Calculated properties

We ran DD-PBE0 on HSE06 geometries on the C-C pair (CO–CO) in ordered Hf0.5Zr0.5O2 (Pc) (polar orthorhombic phase, Hf and Zr in alternate (001) planes, charge -1, spin 1/2, on the O site with 2 Hf and 2 Zr at a mean 2.19 Å and the O site with 2 Hf and 2 Zr at a mean 2.19 Å, about C1 symmetry, nucleus: Hf with 6 O at 2.05 to 2.26 Å and 1 C at 2.33 Å, 3.57 Å from the atom with the most spin) (remark: this charge is never the stable one) and found that its spin density integrated over the atom's Voronoi cell is 0.051 electrons.
We ran r2SCAN on Mg diffusion along the Σ11 (113)[1-10] symmetric tilt grain boundary in fcc Al (remark: this method missed its lab check) and found that its vacancy-mediated migration barrier of substitutional Mg on Al sites along [1-10], as an Mg–vacancy pair is 0.64 eV and its vacancy-mediated migration barrier of substitutional Mg on Al sites along [33-2], as an Mg–vacancy pair is 1.02 eV.
We ran CCSD(T)//ωB97X-D3(BJ) on the gas-phase dissociative ionization e⁻ + W(CO)3(NH3) → W(CO)2(NH3)⁺ + CO + 2 e⁻ (remark: not checked against measurements; a large triples correction) and found that its thermochemical onset at 0 K is 9.36 eV.
We ran HSE06 on near-interface N_O in SiO2/4H-SiC (polar faces) (0.9 Å inside the amorphous SiO2 layer from interface 1, which it forms with the Si face ((0001)) of 4H-SiC, at a site with 2 bonds to Si) (remark: one site in one model; one charge is only metastable; its rebonding leaves an atom further out short of a bond; this method missed its lab check; includes rebonding) and found that its mass-weighted structural difference between the equilibrium geometries in charge states +1 and 0 is 9.1 amu^½ Å.
When an O atom (bonded to 2 Ga and 1 Zn at 1.82 to 2.02 Å) in amorphous In-Ga-Zn-O (In:Ga:Zn = 1:3:6) (melt-quench model no. 8, without defects) is calculated with HSE06 on r2SCAN geometries (remark: such values missed their lab check; a learned potential made the glass), the ¹⁷O QCC (C_Q) is 5.96 MHz.
When SiHN(CH2CH(CH3)(O))(CH3)2* → dmap* + SiH* on Ni(111) (dmap: 1-dimethylamino-2-propoxide) is calculated with rev-vdW-DF2, the transition-state N–Si bond length for the bond being broken is 3.21 Å, the magnitude of the TS imaginary frequency with the slab atoms held fixed is 77 cm^-1, the total net Bader charge of the adsorbed species in the TS geometry is 0.06 e and the ΔZPE‡ (forward) is -0.06 eV.
When Sb on Mg's site in MgZnSe2 (P-4m2) (an ordered alloy) is calculated with DD-RSH-CAM, the shortest Sb–Se bond length, q = +3 is 2.51 Å, the Sb dopant offset from the lattice site at q = +3 is 0.01 Å, the shortest Sb–Se bond length, q = +2 is 2.61 Å, the Sb dopant offset from the lattice site at q = +2 is 0.01 Å, the shortest Sb–Se bond length, q = +1 is 2.73 Å and the Sb dopant offset from the lattice site at q = +1 is 0.03 Å.
When an O atom (of a hydroxyl; neighbours Ga at 1.99 Å (which has 5 O), Zn at 2.25 Å (4 O), In at 2.28 Å (6 O); H at 1.003 Å; 1.0 Å from the defect) at interstitial H (charge +1; as a hydroxyl; nearest metals Zn at 2.3 Å, In at 2.4 Å, Ga at 2.6 Å, In at 2.6 Å and Ga at 2.8 Å) in amorphous In-Ga-Zn-O (In:Ga:Zn = 1:2:1) is calculated with r2SCAN with a full core hole (remark: such values missed their lab check; a learned potential made the glass), the O K-edge onset energy relative to that of the same atom in the defect-free cell is 1.50 eV and the O K-edge absorption centroid shift relative to the same atom without the defect is 0.87 eV.
We ran r2SCAN on Al on Ga's site next to a vacancy of O in β-Ga2O3 (C2/m) (on the O site with 3 Ga neighbours at a mean 1.91 Å and the Ga site with 6 O neighbours at a mean 2.00 Å, net spin 0 μB at charge +2 and 1 μB at charge +1, in a metastable form at charge +2) (remark: one charge is never the lowest (negative U); the pair isn't bound at some charges; one vibration describes it poorly; the host also self-traps holes; from an extrapolated curve; such barriers missed their lab check, and real ones can be far lower) and found that its Marcus-theory energy barrier to hole capture, initial charge +1 is 0.01 eV.
We ran ωB97M-V/C-PCM//B3LYP-D4 with no outer waters on the aqueous complexation reaction [Hf(OH)6]²⁻ + C7H6O3 = [Hf(C7H4O3)(OH)4]²⁻ + 2 H2O (ligand, in any protonation state: salicylate) (remark: not checked against measurements, and ωB97M-V/SMD's mean absolute error on binding constants is 9.3 log units) and found that its log K value for the reaction at 25 °C is 17.2.
We ran RPBE//rev-vdW-DF2 on N2H4 adsorbed on Rh(211) precovered with 2.8 CH2CHCH2 per nm² (1.07 nm² cell) (remark: the same calculation in rev-vdW-DF2 missed its lab check on clean surfaces) and found that its E_ads (negative if bound) is -0.14 eV and its change in adsorbate binding energy from the clean surface (positive = weakened, negative = strengthened) is 0.79 eV.
When interstitial Au in Dy2O3 (Ia-3) is calculated with r2SCAN with HSE06 band edges (remark: a lower state may be missing; spin-orbit coupling matters here, and is left out; less sure for a partly filled d or f shell; the carriers may be the host's own; the host's gap may be too narrow), the transition level (−1/+1) above Ev is 3.25 eV and the transition level (−1/+1) below Ec is 2.20 eV.
We ran r2SCAN on HSE06 geometries on the Zn-Zn pair (ZnSn–ZnSn) in rutile SnO2 (charge -3, spin 1/2, about Cs symmetry, nucleus: Zn with 6 O at 2.05 to 2.21 Å, part of the defect, 2.21 Å from the atom with the most spin) (remark: the isotropic part lacks core polarization) and found that its isotropic hyperfine coupling constant of ⁶⁷Zn is -8.73 MHz and its Zn-67 anisotropic HFCC A_dip (A∥ = A_iso + 2A_dip) is -0.49 MHz.
We ran PW6B95-D3(BJ)//ωB97X-D3(BJ) on the product complex of the gas-phase ligand exchange Mo(CH2CHCH2)Cp(CO)2 + SiCl4 → MoCpCl(CO)2 + SiCl3CH2CHCH2 (total electron spin 0) (remark: not checked against measurements) and found that its relative enthalpy at 298 K (vs. separated reactants) is 1.0 kJ mol⁻¹.
We ran HSE06 on r2SCAN geometries on a Zn atom (bonded to 5 O at 2.01 to 2.23 Å) in amorphous In-Ga-Zn oxide (In:Ga:Zn = 5:1:6) (defect-free, quenched sample 5) (remark: such values missed their lab check; a learned potential made the glass) and found that its ⁶⁷Zn NMR quadrupolar coupling parameter C_Q is 13.3 MHz.
We ran PBEsol on the band of the antisymmetric C-H stretch of CH3 bonded to Ga and Mo (one mode per cell) at the reacting site after the step GaMe3 → GaMe2* + Me* on clean Mo(110) (cell covering 1.1 square nanometres) (remark: the product may have lower forms) and found that its average length of the stretching bonds is 1.103 Å.